Calculated properties

Task: estimate the HSE06 ΔSCF on r2SCAN geometries result for a hydroxyl's O at an O vacancy holding two H (charge +2) in amorphous indium gallium oxide with an atomic In:Ga ratio of 1:5 (remark: a learned potential made the glass; some sites include a lasting rearrangement of the glass).
Answer: scatter (1σ) of the core-level O 1s binding-energy shift (over 9 sites) 0.46 eV

Q: What does LAK ΔSCF on r2SCAN geometries give for the O atom (of those within 4 Å) whose 1s level changes most at interstitial H (charge -1) in amorphous multicomponent oxide with In, Ga and Zn cations in a mole ratio of 1:1:2 (remark: not checked against measurements; a learned potential made the glass; some sites include a lasting rearrangement of the glass; most sites probably have a lower form)?
A: The scatter (1σ) of the core-level O 1s binding-energy shift (over 33 sites) is 0.38 eV.